DFT results

At the r²SCAN on r²SCAN+rVV10 geometries level, an O atom (in C4H10O3P; bonded to H and P; donating an H bond to O) of reacted BuPO3H2 (split into C4H10O3P (on Hf) and H (on O)) on hydroxylated monoclinic HfO2(-111), with 2.3 terminal OH and 2.3 bridging OH per nm² (coverage 0.76 per nm²) (remark: other products may be lower) shows a Q_Bader of O (ground state) of -1.48 e, a net Bader charge of the core-ionized oxygen atom, core-hole charge included of -0.85 e and a number of electrons gained by the adsorbate on core-hole formation from Bader analysis, which overestimates the charge transfer of 0.17.

According to r2SCAN, F on O's site next to O on N's site in Si2N2O [Cmc21] (charge 0, atom: O with 2 Si at 1.65 to 1.66 Å, part of the defect) has a QTAIM atomic charge of O in the ground state of -1.63 e and an O Bader charge variation ΔQ with respect to the perfect lattice of 0.01 e.

At the r²SCAN on r²SCAN+rVV10 geometries level, a surface O atom (bonded to 2 Al, and to Mo of the adsorbate; 0.1 Å below the adsorbate-free surface's top heavy atom) beside the adsorbed product of the step MoF6 → MoF5* + F* on clean α-Al₂O₃(0001) (areal coverage of 0.73 per square nanometer) (remark: the product may have lower forms; less sure, as electrons probably drifted into a level that the hole pulls down) shows a net Bader charge of the core-ionized oxygen atom, core-hole charge included of -0.77 e.

According to r2SCAN, an Al–C defect pair (AlSi–CO) in quartz (SiO₂) [P3₂21] (q = +3) has an O Bader charge (mean of 2 atoms, 3.5 Å from defect centre) of -1.62 e, a q_Bader(O) for one atom 3.6 Å from the defect center of -1.57 e, an O Bader charge (mean of 2 atoms, 3.9 Å from defect centre) of -1.60 e, a q_Bader(O) for one atom 4.2 Å from the defect center of -1.65 e, a q_Bader(O) for one atom 4.3 Å from the defect center of -1.60 e and a q_Bader(Si) for one atom 4.7 Å from the defect center of 3.21 e.

At the r2SCAN level, a Si–vacancy defect pair (SiIn–VIn) in bixbyite In₂O₃ (net charge -2, on 6-fold In (In–O distance 2.18 Å) and 6-fold In (In–O distances 2.13 to 2.23 Å) sites) shows a q_Bader(O) for one atom 3.2 Å from the defect center of -1.27 e, a q_Bader(O) for one atom 3.3 Å from the defect center of -1.50 e, a q_Bader(O) for one atom 3.7 Å from the defect center of -1.27 e, an O Bader charge (mean of 2 atoms, 3.9 Å from defect centre) of -1.25 e, a q_Bader(In) for one atom 4.2 Å from the defect center of 1.94 e and a q_Bader(In) for one atom 4.3 Å from the defect center of 1.92 e.

According to r²SCAN on r²SCAN+rVV10 geometries, a surface O atom (bonded to H and In, and to Al of the adsorbate; 0.4 Å above the adsorbate-free surface's top heavy atom) beside the adsorbed product of the step O-H* + AlMe3 → O-AlMe2* + CH4 on amorphous InGaZnO₄ with 6.9 OH groups/nm² (areal coverage of 0.86 per square nanometer) (remark: one small patch, and a learned potential made the glass; the surface is metastable, as it has a lower form; the product may have lower forms) has a Q_Bader of O (ground state) of -1.39 e and a net Bader charge of the core-ionized oxygen atom, core-hole charge included of -0.83 e.

According to r2SCAN, C on O's site next to C on O's site in HfZrO4 [Pc] (polar orthorhombic phase, Hf and Zr in alternate (001) planes, charge +2, on the O site with 2 Hf at 2.04 to 2.13 Å and 1 Zr at 2.17 Å and the O site with 2 Hf at 2.04 to 2.14 Å and 1 Zr at 2.17 Å) (remark: leaves out electrons in basins with no nucleus) has a q_Bader(O) for one atom 3.6 Å from the defect center of -1.32 e, a q_Bader(Hf) for one atom 3.6 Å from the defect center of 2.63 e, a q_Bader(O) for one atom 3.7 Å from the defect center of -1.31 e, an O Bader charge (mean of 2 atoms, 3.9 Å from defect centre) of -1.32 e, a q_Bader(O) for one atom 4.6 Å from the defect center of -1.32 e and a q_Bader(O) for one atom 5.2 Å from the defect center of -1.33 e.

According to r²SCAN on r²SCAN+rVV10 geometries, a surface O atom (bonded to 2 Zr, and to Si of the adsorbate; 0.1 Å above the adsorbate-free surface's top heavy atom) beside reacted SiHCl3 (split into Cl2HSi (on O and Zr) and Cl (on Zr)) on bare (-111) surface of monoclinic ZrO₂ (areal coverage of 0.75 per square nanometer) (remark: other products may be lower) has a Q_Bader of O (ground state) of -1.52 e and a net Bader charge of the core-ionized oxygen atom, core-hole charge included of -0.89 e.